First-principles data

formula & symmetry & functional & E$_{form}$ [eV/atom] \\
\hline
Cr6C5 & C2/m & WC & -0.09 \\